DFT results

formula  space group  case  theory  maximum distance from Ti to its first-shell neighbors [angstrom]  out-of-plane strain ε⊥ for the (001) orientation [%]
C4 Nb1 Ta2 Ti1  Cmmm  ε_biax = +0.8% in the (001) plane  DFT (LDA)  2.190  -0.460